{"compound": "AlGa3P4", "space_group": "No. 215", "system": "nitrogen interstitial (N(i)), an ordered alloy", "method": "r²SCAN", "Bader charge of the N atom (defect charge +2) [e]": -1.89, "Bader charge of the N atom (defect charge 0) [e]": -2.07, "Bader charge of the N atom (defect charge -1) [e]": -2.01}